Calculated properties

1. orthorhombic Ti₃NbGe₂ in Pmm2, #25: DFT-r2SCAN formation energy -0.7 eV/atom
2. Cs4NaPbNS3 in P1: DFT-r2SCAN formation energy -1.0 eV/atom
3. hexagonal ScHf₃N₅ in P6₃/mmc, #194: DFT-r2SCAN formation energy -1.8 eV/atom
4. La5Al12 in C2/m: DFT-r2SCAN formation energy -0.4 eV/atom
5. monoclinic MgBe₈P₆ in P2/c, #13: DFT-r2SCAN formation energy -0.4 eV/atom
6. K5Ti6Te12 in Cm: r2SCAN+rVV10 formation energy -1.0 eV/atom
7. tetragonal BaZnO in P4/mmm, #123: DFT-r2SCAN formation energy -1.7 eV/atom
8. tetragonal MgBe₂N₂ in P4̄m2, #115: DFT-r2SCAN formation energy -1.1 eV/atom
9. orthorhombic Co₂IrO₄ in C222₁, #20: r2SCAN+U formation energy -1.1 eV/atom
10. monoclinic HfSiF₈ in P2₁, #4: r2SCAN+rVV10 formation energy -3.7 eV/atom
11. KCu4AsTe in R3m: HSE06+D3 formation energy -0.3 eV/atom
12. PbOs2O6 in P-31m: DFT-HSE06 formation energy -1.0 eV/atom